Q: What does r2SCAN-D4//rev-vdW-DF2 give for solid Pd(C8H12NO4)2 (C8H12NO4 has SMILES CCC(=N)C(C(=O)OC)=C([O-])OC) (molecular crystal, space group P21/c, Z = 4 in the primitive cell) (remark: the same calculation in rev-vdW-DF2 missed its lab check on differences between like compounds)?
A: The static sublimation energy without vibrational contributions is 194.1 kJ mol⁻¹, the subl. enthalpy (298 K, ΔE_static − 2RT approximation) is 189.2 kJ mol⁻¹ and the D4 term of the sublimation energy excluding zero-point and thermal effects is 98.5 kJ mol⁻¹.

Task: estimate the r2SCAN-D4//rev-vdW-DF2 result for solid Fe(C7H7O2)2 (C7H7O2 has SMILES COC([O-])=C1C=CC=C1) (molecular crystal, space group C2/c, Z = 4 in the primitive cell) (remark: the same calculation in rev-vdW-DF2 missed its lab check on differences between like compounds).
Answer: static sublimation energy without vibrational contributions 116.7 kJ mol⁻¹, subl. enthalpy (298 K, ΔE_static − 2RT approximation) 111.7 kJ mol⁻¹ and D4 term of the sublimation energy excluding zero-point and thermal effects 64.1 kJ mol⁻¹

Q: What does rev-vdW-DF2 give for solid Os(C5Me5)H5 (molecular crystal, space group P21212, 4 formula units per primitive cell) (remark: this method missed its lab check on differences between like compounds; this functional's sublimation energies depend on the pseudopotentials)?
A: The static sublimation energy without vibrational contributions is 96.4 kJ mol⁻¹, the enthalpy of sublimation at 298 K is 90.8 kJ mol⁻¹, the energy required to separate the crystal into isolated molecules frozen at their crystal geometry is 99.1 kJ mol⁻¹ and the ΔE_intra (crystal conformation → relaxed gas-phase conformation) is -2.7 kJ mol⁻¹.

Q: What does r2SCAN+rVV10//rev-vdW-DF2 give for the sublimation BiBr3(s) → BiBr3(g) (layered structure, space group C2/m, 2 formula units per primitive cell) (remark: the same calculation in rev-vdW-DF2 missed its lab check on differences between like compounds)?
A: The static sublimation energy without vibrational contributions is 136.1 kJ mol⁻¹ and the enthalpy of sublimation at 298 K is 131.3 kJ mol⁻¹.

Q: What does rev-vdW-DF2 give for the sublimation 1/2 Mg2(C9H21Si2)4(s) → MgC18H42Si4(g) (C9H21Si2 has SMILES C[Si](C)(C)C=C[CH-][Si](C)(C)C) (P21 molecular crystal, primitive cell of 2 formula units) (remark: this method missed its lab check on differences between like compounds; this functional's sublimation energies depend on the pseudopotentials)?
A: The static sublimation energy without vibrational contributions is 164.1 kJ mol⁻¹ and the subl. enthalpy (298 K, ΔE_static − 2RT approximation) is 159.1 kJ mol⁻¹.

Task: estimate the r2SCAN-D4//rev-vdW-DF2 result for the sublimation 1/2 Al2(C8H18As)2(Et)4(s) → AlAsC12H28(g) (C8H18As has SMILES CC(C)(C)[As-]C(C)(C)C) (molecular solid in P2/c, primitive cell of 2 formula units, assumed to pack like the corresponding indium compound) (remark: the same calculation in rev-vdW-DF2 missed its lab check on differences between like compounds).
Answer: static sublimation energy without vibrational contributions 176.9 kJ mol⁻¹ and subl. enthalpy (298 K, ΔE_static − 2RT approximation) 172.0 kJ mol⁻¹

Q: What does r2SCAN-D4//rev-vdW-DF2 give for solid Ti(C5H4tBu)(C5H7N2)Cl2 (C5H7N2 has SMILES Cc1cc(C)[n-]n1) (molecular crystal, space group P-1, Z = 2 in the primitive cell) (remark: the same calculation in rev-vdW-DF2 missed its lab check on differences between like compounds)?
A: The static sublimation energy without vibrational contributions is 115.4 kJ mol⁻¹, the enthalpy of sublimation at 298 K is 110.1 kJ mol⁻¹ and the D4 term of the sublimation energy excluding zero-point and thermal effects is 68.6 kJ mol⁻¹.

Task: estimate the rev-vdW-DF2 result for solid Fe(C16H28P)2 (C16H28P has SMILES CCCc1[p-]c(CCC)c(CCC)c1CCC) (P21/c molecular crystal, primitive cell of 4 formula units, disorder represented by an ordered model) (remark: this method missed its lab check on differences between like compounds; this functional's sublimation energies depend on the pseudopotentials).
Answer: static sublimation energy without vibrational contributions 181.8 kJ mol⁻¹, subl. enthalpy (298 K, ΔE_static − 2RT approximation) 176.8 kJ mol⁻¹, energy required to separate the crystal into isolated molecules frozen at their crystal geometry 193.1 kJ mol⁻¹ and ΔE_intra (crystal conformation → relaxed gas-phase conformation) -11.3 kJ mol⁻¹